Calculations on rhombohedral Co3Fe3Si2 (R3m) with DFT-r2SCAN yield an incompressibility of 241 GPa.